{"compound": "anticotunnite dilithium sulfide", "method": "r²SCAN", "mean vibrational wavenumber of the Li sublattice [cm⁻¹]": 319, "mean vibrational wavenumber of the S sublattice [cm⁻¹]": 205}